{"compound": "AuAgAl", "space_group": "R3m", "system": "(11-20) surface, 7.4 Å film", "method": "DFT-PBEsol", "work function [eV]": 4.53}